Simulation summary

Task: estimate the r2SCAN+rVV10 result for monoclinic Rb2Cu2USe4 in #12.
Answer: energy above the hull (EAH) 0.0 meV atom⁻¹, cohesive energy E_c 4.14 eV per atom, crystallographic density D_x 6.08 g/cc and E_form (SOC) -1.168 eV per atom

Q: What does DFT (r2SCAN) give for Mn3AlC in Pm-3m?
A: The EFG V_zz (Mn) is -10.9 ×10²¹ V/m², the Mn-site field-gradient asymmetry parameter is 0.00, the Mn quadrupolar coupling constant C_Q (absolute value) is 87.1 MHz, the Mn NQR frequency ν_NQR (highest line) is 26.1 MHz, the EFG V_zz (Al) is 0.36 ×10²¹ V/m² and the Al-site field-gradient asymmetry parameter is 0.00.

Q: What does r2SCAN+SOC give for RbNa2AlF6 in P21/c?
A: The energy separation of the spin-split valence bands is 0.00 meV, the valence-band spin-splitting strength α_v is 0.00 eV Å, the energy separation of the spin-split conduction bands is 0.00 meV and the CB spin-splitting coefficient α is 0.00 eV Å.

Task: estimate the r2SCAN+U result for orthorhombic CsPuNbO6 in #74.
Answer: magnitude of the Pu spin magnetic moment with spin-orbit coupling 1.96 μ_B

Q: What does DFT (r2SCAN) give for tetragonal SrRu2Zn2C in #123?
A: The EFG V_zz (Sr) is -5.49 ×10²¹ V/m², the Sr-site field-gradient asymmetry parameter is 0.00, the Sr quadrupolar coupling constant C_Q (absolute value) is 40.5 MHz, the Sr NQR frequency ν_NQR (highest line) is 6.75 MHz, the EFG V_zz (Ru) is 11.2 ×10²¹ V/m² and the Ru-site field-gradient asymmetry parameter is 0.22.

Task: estimate the DFT (r2SCAN) result for cubic MnPtZn2 in #225.
Answer: imaginary part of the interband dielectric function at 3 eV 8.2 and imaginary part of the interband dielectric function at 5 eV 7.0

Task: estimate the DFT (r2SCAN) result for Au2In3Ga9 in Immm.
Answer: average QTAIM atomic volume of Au 23.3 Å^3, average QTAIM atomic volume of In 23.0 Å^3 and average QTAIM atomic volume of Ga 18.1 Å^3

Task: estimate the DFT (r2SCAN) result for cubic Sc6Pd7Al16 in #225.
Answer: bulk elastic modulus 123 GPa

Q: What does r2SCAN+rVV10 give for Na3LiNp2Se6 in C2/m?
A: The magnitude of the Np spin magnetic moment with spin-orbit coupling is 2.87 μ_B.

Q: What does DFT (r2SCAN) give for monoclinic NaCa2LaO4 in #10?
A: The effective hole mass 2° away from the [10−1] direction is 0.54 m0, the effective hole mass 3° away from the [101] direction is 9.4 m0 and the hole mass along the b-axis is 18 m0.

Task: estimate the DFT (r2SCAN) result for B2 ScMg in #221.
Answer: plasma frequency 4.06 eV, r.m.s. Fermi speed 3.79 ×10⁵ m/s and ρ·λ 12.9 ×10⁻¹⁶ Ω m²

Task: estimate the r2SCAN+rVV10 result for orthorhombic K3GaBi2 in #72.
Answer: centre of gravity of the occupied Bi 6s states with respect to the top of the valence band -10.05 eV, occupation n_6p per Bi atom 4.1 and centre of gravity of the occupied Bi 6p states with respect to the top of the valence band -1.14 eV